Computed values

Formula; Symmetry; Case; experiment; Method; Remark; Result
tetragonal KZnBi; P4/nmm; -; -; optB88-vdW; -; "elastic constant C44 7.35 GPa; Poisson's ratio (Hill average) 0.306; longitudinal speed of sound in a polycrystal 2.521 km/s; transverse speed of sound in a polycrystal 1.333 km/s; elastic Debye temperature 140.1 K"
orthorhombic InTe₃; Cmcm; -; -; rev-vdW-DF2; -; volume 31.4 Å³/atom
orthorhombic Rb₄ZrTiAs₄; I222; -; -; GGA-PBEsol; -; lowest optical phonon at the zone centre (negative if imaginary) 50.00 cm⁻¹
cubic ReCo₂Si; Fm3̄m; in the MnCo₂Si lattice; -; r²SCAN; -; net moment 1.09 μB/atom
brownmillerite Sr₂Fe₂O₅; Pbcm; +0.8% strain applied along the [010] axis; unstrained Sr2Fe2O5 (Pnma): ordered moment 4.5 μB (for Fe, 77 K); r2SCAN+rVV10; -; "density of states within about 0.4 eV of the Fermi level 0.173 states/eV per atom; spin polarisation near the Fermi level -65.68 %; largest spin moment on one atom 3.806 μB"
AlB2N3; P63mc; -; -; r²SCAN; -; median energy of the optical transitions 11.17 eV
rhombohedral LaFCl₂; R3m; +0.5% strain applied along the [11̄00] axis; -; rev-vdW-DF2; doubtful: the pseudopotential, basis or grid may have caused an error; mean electron mass 2.17 m_e
1T-SnSe₂; P3̄m1; -; formation enthalpy -124.7 kJ/mol (298 K); r2SCAN+rVV10; -; energy of formation -0.44 eV/atom